Crystal & Case & Functional & Remark & E$_{elec}$(products) − E$_{elec}$(reactants) [eV] & Free energy of reaction, ΔG$_{r}$, at 200 °C and a partial pressure of 1 bar for each gas [eV] & Free energy of reaction, ΔG$_{r}$, at 300 °C and a partial pressure of 1 bar for each gas [eV] & Free energy of reaction, ΔG$_{r}$, at 400 °C and a partial pressure of 1 bar for each gas [eV] \\
\hline
reaction Mo(N(CH3)2)4(g) + 3 (CH3)3CNH2(g) → Mo(s) + 3 CH3C(CH2)CH3(g) + HN(CH3)2(g) + 6 HCN(g) + 10 H2(g) & - & r²SCAN+rVV10//rev-vdW-DF2 & this method missed its lab check, putting depositions too far uphill & 15.70 & 2.25 & 0.00 & -2.27 \\
reaction Ir(EtCp)(chd)(g) + 69/2 O3(g) → Ir(s) + 13 CO2(g) + 69/2 O2(g) + 17/2 H2O(g) & chd: 1,3-cyclohexadiene & RPBE//rev-vdW-DF2 & this method missed its lab check, putting depositions too far uphill & -122.14 & -135.85 & -138.84 & -141.74 \\
reaction 1/2 [RuCl2(CO)3]2(g) + 1/2 Si2H6(g) → Ru(s) + SiCl2(g) + 3 CO(g) + 3/2 H2(g) & - & RPBE//rev-vdW-DF2 & this method missed its lab check, putting depositions too far uphill & 2.50 & -0.85 & -1.48 & -2.10 \\